Calculated properties

According to harmonic transition-state theory on r2SCAN+rVV10//rev-vdW-DF2, the step RhF6* + B* → RhF5* + BF* on Rh(111) with a preadsorbed B coverage of 23.8 nm⁻² (simulation cell of 1.01 nm² in the surface plane) (remark: the same calculation in rev-vdW-DF2 missed its lab check on clean surfaces' barriers; the surface itself rearranges; the layer rearranges into a lower form than its reference; an adsorbed state may be short-lived; the layer has a lower arrangement that the search missed; the barrier may be too high, as the path starts above the reactants' lowest state; only an estimate, as no saddle converged; the slab's lower magnetic state isn't used; may be too fast, as any rise to the separated fragments isn't counted; further bonds break past the saddle) has a log10 of the forward rate constant in s⁻¹ (200 °C, per site at unit coverages) of -9.0, a log10 of the forward rate constant in s⁻¹ (300 °C, per site at unit coverages) of -5.1 and a log10 of the forward rate constant in s⁻¹ (400 °C, per site at unit coverages) of -2.4.

At the harmonic transition-state theory on optB88-vdW//rev-vdW-DF2 level, the reaction Ru(dmpd)2* → Ru(CH3C(CH)CHC(CH2)CH3)(dmpd)* + H* on Ru(0001) (dmpd: 2,4-dimethylpentadienyl) (remark: the same calculation in rev-vdW-DF2 missed its lab check on barriers) shows a log10 of the forward rate constant in s⁻¹ (200 °C) of 11.5, a log10 of the forward rate constant in s⁻¹ (300 °C) of 11.8, a log10 of the forward rate constant in s⁻¹ (400 °C) of 12.0 and a log10 of the backward rate constant in s⁻¹ (300 °C, per site at unit coverages) of -13.1.

According to harmonic transition-state theory on r2SCAN+rVV10//rev-vdW-DF2, breakdown of CHOH already adsorbed on Al/Ru-terminated RuAl(110) into CH* and OH* (remark: the same calculation in rev-vdW-DF2 missed its lab check on barriers; the slab's lower magnetic state isn't used) has a log10 of the forward rate constant in s⁻¹ (200 °C) of 13.0, a log10 of the forward rate constant in s⁻¹ (300 °C) of 13.0, a log10 of the forward rate constant in s⁻¹ (400 °C) of 13.0 and a log10 of the backward rate constant in s⁻¹ (300 °C, per site at unit coverages) of 1.0.

At the harmonic transition-state theory on r2SCAN+rVV10//rev-vdW-DF2 level, the reaction NO* → N* + O* on Al/Cu-terminated θ-CuAl2(101) (remark: the same calculation in rev-vdW-DF2 missed its lab check on barriers) shows a log10 of the forward rate constant in s⁻¹ (200 °C) of 12.1, a log10 of the forward rate constant in s⁻¹ (300 °C) of 12.3 and a log10 of the forward rate constant in s⁻¹ (400 °C) of 12.4.

At the harmonic transition-state theory on optB88-vdW//rev-vdW-DF2 level, the reaction Hf(MeCp)2(CH3)* → Hf(MeCp)(CH3)* + (MeCp)* on Hf/N-terminated HfN(100) (remark: the same calculation in rev-vdW-DF2 missed its lab check on barriers; DFT didn't follow the whole path) shows a log10 of the forward rate constant in s⁻¹ (200 °C) of 6.0, a log10 of the forward rate constant in s⁻¹ (300 °C) of 7.4, a log10 of the forward rate constant in s⁻¹ (400 °C) of 8.3 and a log10 of the backward rate constant in s⁻¹ (300 °C, per site at unit coverages) of -1.6.

According to harmonic transition-state theory on rev-vdW-DF2, the reaction Ir(MeCp)(chd)* → Ir(chd)* + (MeCp)* on Ir(211) (chd: 1,3-cyclohexadiene) (remark: this method missed its lab check on barriers; an adsorbate's ring lies on the surface, and has nearly left its metal) has a log10 of the forward rate constant in s⁻¹ (200 °C) of 3.9, a log10 of the forward rate constant in s⁻¹ (300 °C) of 5.5 and a log10 of the forward rate constant in s⁻¹ (400 °C) of 6.6.

According to harmonic transition-state theory on optB88-vdW//rev-vdW-DF2, the surface reaction MoO2Br2* → MoO2Br* + Br* on silicon-terminated Mo3Si(110) precovered with 7.4 CH3/nm² (simulation cell of 1.35 nm² in the surface plane) (remark: the same calculation in rev-vdW-DF2 missed its lab check on clean surfaces' barriers; the surface itself rearranges; the layer rearranges into a higher form than its reference, and a lower one may exist; the layer has a lower arrangement that the search missed; may be too fast, as any rise to the separated fragments isn't counted) has a log10 of the forward rate constant in s⁻¹ (200 °C) of 6.9, a log10 of the forward rate constant in s⁻¹ (300 °C) of 7.8 and a log10 of the forward rate constant in s⁻¹ (400 °C) of 8.5.

According to harmonic transition-state theory on rev-vdW-DF2, the reaction NiCp(NO)* → Ni(Cp)* + NO* on Ni/Si-terminated NiSi(111) precovered with 2.6 N(CH3)2 per nm² (simulation cell of 1.16 nm² in the surface plane) (remark: this method missed its lab check on clean surfaces' barriers; the layer rearranges into a higher form than its reference, and a lower one may exist; an adsorbed state may be short-lived; may be too fast, as any rise to the separated fragments isn't counted) has a log10 of the forward rate constant in s⁻¹ (200 °C) of 5.8, a log10 of the forward rate constant in s⁻¹ (300 °C) of 7.1 and a log10 of the forward rate constant in s⁻¹ (400 °C) of 8.0.

At the harmonic transition-state theory on r2SCAN+rVV10//rev-vdW-DF2 level, AlH2(CH2CHCH2)* → AlH2* + CH2CHCH2* on Al-terminated NiAl(100) (remark: the same calculation in rev-vdW-DF2 missed its lab check on barriers; the saddle has no imaginary mode on a rigid slab; the barrier may be too low, as DFT didn't follow the whole path) shows a log10 of the forward rate constant in s⁻¹ (200 °C) of 9.6, a log10 of the forward rate constant in s⁻¹ (300 °C) of 10.2, a log10 of the forward rate constant in s⁻¹ (400 °C) of 10.6, a log10 of the backward rate constant in s⁻¹ (300 °C, per site at unit coverages) of 6.1 and a log10 of the reaction probability per collision from the gas (300 °C) of 0.0.

At the harmonic transition-state theory on rev-vdW-DF2 level, the surface reaction Al(CH3)3_ads → Al(CH3)2_ads + CH3_ads on Mo(110) with an I precoverage of 5.3 × 10¹⁴ atoms/cm² (simulation cell of 1.12 nm² in the surface plane) (remark: this method missed its lab check on clean surfaces' barriers; getting through the layer probably has a higher barrier; DFT didn't follow the whole path; may be too fast, as any rise to the separated fragments isn't counted) shows a log10 of the forward rate constant in s⁻¹ (200 °C) of 9.1, a log10 of the forward rate constant in s⁻¹ (300 °C) of 9.1, a log10 of the forward rate constant in s⁻¹ (400 °C) of 9.2 and a log10 of the reaction probability per collision from the gas (300 °C, if the layer doesn't block it) of -3.9.

According to harmonic transition-state theory on optB88-vdW//rev-vdW-DF2, the reaction TiO(CH3CH(CH3)O)3* → Ti(CH3CH(CH3)O)3* + O* on N/Ti-terminated TiN(100) (remark: the same calculation in rev-vdW-DF2 missed its lab check on barriers) has a log10 of the forward rate constant in s⁻¹ (200 °C) of -12.7, a log10 of the forward rate constant in s⁻¹ (300 °C) of -8.0 and a log10 of the forward rate constant in s⁻¹ (400 °C) of -4.7.

At the harmonic transition-state theory on r2SCAN+rVV10//rev-vdW-DF2 level, SiBr3I(ads) → SiBr3(ads) + I(ads) on C54-TiSi2(131) (Si/Ti termination, a < b < c) (remark: the same calculation in rev-vdW-DF2 missed its lab check on barriers; an adsorbate has partly split; it probably has a faster way to split; no saddle, as the path falls straight to the products) shows a log10 of the forward rate constant in s⁻¹ (200 °C) of 12.7, a log10 of the forward rate constant in s⁻¹ (300 °C) of 12.6 and a log10 of the forward rate constant in s⁻¹ (400 °C) of 12.6.

At the harmonic transition-state theory on RPBE//rev-vdW-DF2 level, the reaction H2O* → OH* + H* on Si-terminated IrSi(011) (axes b < a < c) precovered with 5.1 OH per nm² (simulation cell of 1.57 nm² in the surface plane) shows a log10 of the forward rate constant in s⁻¹ (200 °C) of 2.3, a log10 of the forward rate constant in s⁻¹ (300 °C) of 4.1, a log10 of the forward rate constant in s⁻¹ (400 °C) of 5.4 and a log10 of the reaction probability per collision from the gas (300 °C, if the layer doesn't block it) of -10.9.